MgAg2Zn (Fm-3m), (110) surface, 6.8 Å film | r²SCAN | near-Fermi-level density of states (DOS, window half-width ≈ 0.2 eV): 0.389 states/eV per atom
monoclinic Zn2GeSiN4 (Pm, no. 6), neutral vacancy on the zinc sublattice (3-fold site), supercell size: 32 atoms, reference: pure elements | optB88-vdW (remark: doubtful: it includes the strain energy of another functional's geometry) | formation energy E_f: 3.93 eV